{"compound": "FrK2Au3Bi2", "space_group": "#166", "method": "r²SCAN+rVV10", "heat capacity per unit mass at constant volume and 298 K [J/(g K)]": 0.150}